DFT results

AlGaNP (Pmm2) (+1% biaxial strain parallel to (001)) was studied in SevenNet-l3i5 (machine-learned potential), where its energy relative to the unstrained structure equals 0.856 meV atom⁻¹ and its ⟨σ∥⟩ (tension positive) equals 0.896 GPa.
CdHgSeTe (R3m) (+3% biaxial strain in the (0001) plane) was studied in DFT (PBE), where its energy relative to the unstrained structure equals 12.34 meV atom⁻¹ and its ⟨σ∥⟩ (tension positive) equals 1.991 GPa.
AlIn2Sb3 (P3m1) (ε = +2% along [11-20], all other strain components zero) was studied in DFT-LDA, where its energy relative to the unstrained structure equals 2.726 meV atom⁻¹ and its applied uniaxial stress (σ > 0 for tension) equals 1.664 GPa.
ordered PtS0.75Se1.25 (P3m1) (-2.4% biaxial strain parallel to (0001)) was studied in r2SCAN+D3(BJ), where its energy relative to the unstrained structure equals 13.73 meV atom⁻¹ and its ⟨σ∥⟩ (tension positive) equals -4.532 GPa.
GaB4P5 (Cm) (+1.2% [001]/[010] shear strain) was studied in DFT (PBE), where its energy relative to the unstrained structure equals 0.653 meV atom⁻¹ and its τ equals 1.317 GPa.
Within SevenNet-l3i5 (machine-learned potential), PbZnEr (F-43m) (-3% biaxial strain parallel to (001)) (remark: not the ground state) is found to have an energy relative to the unstrained structure of 17.17 meV atom⁻¹ and a ⟨σ∥⟩ (tension positive) of -3.920 GPa.
Al10CuPt4 (I4/mmm) (+2.4% uniaxial strain parallel to [110]) was studied in EAM (force field), where its energy relative to the unstrained structure equals 0.775 meV atom⁻¹ and its applied uniaxial stress (σ > 0 for tension) equals 0.470 GPa.
Within PET-OMat-S (machine-learned potential), ordered Ga0.5Al0.5N (P3m1) (-1% biaxial strain parallel to (0001)) is found to have an energy relative to the unstrained structure of 2.972 meV atom⁻¹ and a ⟨σ∥⟩ (tension positive) of -4.415 GPa.